Computed values

Crystal & Space group & Functional & Mean surface energy of the equilibrium morphology [J m-2] & Wulff area fraction of the main facet family [%] & Equilibrium morphology flatness & Elongation of the equilibrium morphology & Equilibrium morphology sphericity & Energy of formation of a 5 nm nanocrystal [eV/atom] \\
\hline
Cs$_2$Sc$_{18}$S$_{21}$ & P$\bar{6}$2m & r2SCAN+rVV10 & 0.61 & 55 & 2.34 & 1 & 0.77 & -2.002 \\
CsSc$_5$Zr$_2$Te$_{12}$ & C2/m & r2SCAN+rVV10 & 0.33 & 51 & 2.23 & 1.07 & 0.80 & -1.220 \\